First-principles data

- TiAl (P4/mmm), Br trapped at a vacancy of Ti: r2SCAN+rVV10 on rescaled r2SCAN geometries (remark: not checked against measurements; run without spin, though r2SCAN would give the crystal moments) log₁₀(N_vac/N_host) for a trapped Br fraction of 0.5 at T = 100 °C -52.1, log₁₀(N_vac/N_host) for a trapped Br fraction of 0.5 at T = 400 °C -29.3, log₁₀(N_vac/N_host) for a trapped Br fraction of 0.5 at T = 800 °C -18.7
- TaN (P-6m2), Br trapped at a vacancy of N: r2SCAN (remark: not checked against measurements; the small cell strains the interstitial, raising its energy) log₁₀(N_vac/N_host) for a trapped Br fraction of 0.5 at T = 100 °C -114.8, log₁₀(N_vac/N_host) for a trapped Br fraction of 0.5 at T = 400 °C -63.4, log₁₀(N_vac/N_host) for a trapped Br fraction of 0.5 at T = 800 °C -39.6
- tantalum (Ta) (No. 229), bound vacancy–bromine pair: r2SCAN+rVV10 on rescaled r2SCAN geometries (remark: not checked against measurements) log₁₀(N_vac/N_host) for a trapped Br fraction of 0.5 at T = 100 °C -68.5, log₁₀(N_vac/N_host) for a trapped Br fraction of 0.5 at T = 400 °C -38.8, log₁₀(N_vac/N_host) for a trapped Br fraction of 0.5 at T = 800 °C -25.0